compound; case; theory; remark; result
SiO2 on 4H-SiC(11-20); model's 17 Si atoms bonded to four O in the amorphous SiO2 in a stack; PBEsol on HSE06 geometries; "atoms' shifts narrowly missed their lab check; one small model of the interface; the frozen core made Si's shifts 12% too large in test molecules; includes this model's interface dipole"; "mean initial-state Si 2p binding-energy shift (relative to the mean line inside the 4H-SiC) 0.77 eV; lowest initial-state Si 2p binding-energy shift (relative to the mean line inside the 4H-SiC) 0.45 eV; highest initial-state Si 2p binding-energy shift (relative to the mean line inside the 4H-SiC) 1.08 eV"
amorphous SiO2 with 4.1 OH/nm²; SiH4 adsorbed, slab cell with a surface area of 1.45 nm²; transition-state theory on rev-vdW-DF2//r2SCAN+rVV10; "not checked against measurements; one patch of a glass that a learned potential made; the slab has a lower form"; "Arrhenius parameter E_a of molecular desorption at 250 °C 0.20 eV; common logarithm of k_des in s⁻¹ for the molecularly adsorbed species leaving intact at 150 °C 11.7; common logarithm of k_des in s⁻¹ for the molecularly adsorbed species leaving intact at 250 °C 12.2; common logarithm of k_des in s⁻¹ for the molecularly adsorbed species leaving intact at 350 °C 12.5; common logarithm of k_des in s⁻¹ for the molecularly adsorbed species leaving intact at 450 °C 12.7"
missing oxygen atom in amorphous In-Ga-Zn oxide with In, Ga and Zn in the atomic ratio 4:2:3; -; HSE; "a learned potential made the glass; not checked against measurements; the RPA puts such levels lower in energy; leaves out sites that trap nothing; some of its traps are shallow in r2SCAN, and may ionise in a larger cell"; "site-to-site standard deviation of the +2/0 thermodynamic transition level 0.38 eV; site-to-site standard deviation of the +2/0 thermodynamic transition level, allowing any energy-lowering hop in each charge state 0.30 eV; SD over sites of the +2/0 charge transition level, without a site change between charge states 0.26 eV"
W(110) at a terrace loading of 3.5 F/nm²; etch step *WOF2 + *F → WOF3(g) (the W is an adatom, and takes F from the terrace), A = 1.13 nm² per surface cell; transition-state theory on rev-vdW-DF2//r2SCAN+rVV10; "not checked against measurements; a higher saddle may lie on the way; the products lie above the transition state"; "log10(k/s⁻¹) for barrier crossing at 25 °C -0.1; log10(k/s⁻¹) for barrier crossing at 250 °C 5.5; log10(k/s⁻¹) for barrier crossing at 600 °C 8.5"
N vacancy close to the Si(001)/Si3N4 interface; a-Si3N4 side, 2.4 Å from interface 1, site with 3 Si nearest neighbors; HSE; "one site in one model; one charge is only metastable; includes a wider rearrangement of the stack; not converged with the cell's size; this method missed its lab check; includes rebonding"; configuration coordinate displacement ΔQ for the +1/0 transition 22.5 amu^½ Å
reaction CHCCHCHC* → CCHCHC* + CH* on Mo/Si-terminated tetragonal MoSi2(110); -; harmonic transition-state theory on rev-vdW-DF2; this method missed its lab check on barriers; "log10 of the forward rate coefficient in s⁻¹ at 200 °C -0.4; log10 of the forward rate coefficient in s⁻¹ at 300 °C 2.0; log10 of the forward rate coefficient in s⁻¹ at 400 °C 3.7; log10(k_rev/s⁻¹) at 300 °C, per site at unit coverages -3.5"
tetragonal (P42/nmc) ZrO2 with Si on 6.25% of the cation sites and uncompensated vacancies on 1.56% of the O sites; stress-free, one quasi-random Zr30Si2O63 cell; r2SCAN+rVV10; -; "mean net Bader charge of Si 3.30 e; mean net Bader charge of Zr 2.66 e; mean net Bader charge of O -1.37 e"
aqueous conversion of [Si(C2HO4)(OH)3(H2O)] (trigonal bipyramidal, singlet, ligand bound by 1 carboxyl O, protonated at carboxyl O) to [Si(C2HO4)(OH)3] (tetrahedral, singlet, ligand bound by 1 carboxyl O, protonated at carboxyl O); "balanced by liquid water; ligand, in any protonation state: oxalate"; ωB97M-V/SMD//B3LYP-D4 with no outer waters; not checked against measurements; ΔG° at 25 °C -20.8 kJ/mol
amorphous In-Zn oxide (In:Zn = 1:3); "O atom (neighbours Zn at 1.96 Å (which has 3 O), In at 2.12 Å (5 O), Zn at 2.20 Å (4 O), In at 2.24 Å (6 O); 2.62 Å from the defect) at an O vacancy (charge +1; the missing O was bonded to 4 Zn; nearest metals Zn at 1.7 Å, Zn at 2.0 Å, Zn at 2.4 Å, Zn at 2.5 Å and Zn at 3.4 Å)"; r²SCAN; "a learned potential made the glass; this form is never the stable one in HSE06"; "atomic s spin population ρ_s in the PAW sphere 0.006 electrons; n_p↑ − n_p↓ within the atomic PAW sphere 0.033 electrons"
(010) surface of fluorinated β-Ga2O3, 11.6 F atoms/nm²; "ligand transfer F* + SiCl4 → Cl* + SiFCl3, which hands Cl to a top Ga atom (originally bonded to 3 F and 2 O; already with 2 Cl in place of as many F), A = 1.37 nm² per surface cell"; transition-state theory on HSE06-D3(BJ)//r2SCAN+rVV10; "r2SCAN+rVV10 missed its lab check on barriers; the surface is metastable, as it has a lower form"; "log10 of the reaction rate per free site (s⁻¹) from the gas at 1 Torr and 150 °C -17.9; log10 of the reaction rate per free site (s⁻¹) from the gas at 1 Torr and 250 °C -14.2; log10 of the reaction rate per free site (s⁻¹) from the gas at 1 Torr and 350 °C -11.7; log10 k (k in s⁻¹) at 150 °C, starting from the adsorbed state -13.4; log10 k (k in s⁻¹) at 250 °C, starting from the adsorbed state -8.5; log10 k (k in s⁻¹) at 350 °C, starting from the adsorbed state -5.1"
amorphous Al2O3 with 7.2 OH/nm²; "reaction O-H* + MoO2Cl2 → O-MoO2Cl* + HCl at a full inhibitor layer of butyl(dimethylamino)dimethylsilane (bound by SiMe2(nBu)(NMe2) + H* → SiC6H15* + C2H7N; 2.7 per nm²), less one molecule per cell,, slab cell with a surface area of 1.11 nm²"; rev-vdW-DF2//r2SCAN+rVV10; "not checked against measurements; one patch of a glass that a learned potential made; the reference layer relaxed to a lower form; the slab has a lower form"; "saddle-point energy relative to the isolated reactants 0.10 eV; activation barrier relative to the adsorbed state 0.84 eV; E(adsorbed products) − E(separated reactants) -0.41 eV; reaction energy from the separated reactants to the separated products -0.20 eV"
amorphous InGaZnO4 of low density (5.24 g/cm³); "O atom (neighbours Zn at 1.95 Å (which has 4 O), Zn at 1.96 Å (3 O), Zn at 2.05 Å (3 O), In at 2.13 Å (5 O); 3.35 Å from the defect) at an O vacancy (charge 0; the missing O was bonded to 1 In and 2 Zn; nearest metals Zn at 1.6 Å, In at 1.8 Å, Zn at 2.1 Å, Zn at 3.8 Å and In at 4.0 Å)"; r²SCAN; "such values missed their lab check; a learned potential made the glass"; "electric quadrupole coupling constant C_Q of the O-17 nucleus -1.58 MHz; η (EFG) 0.40"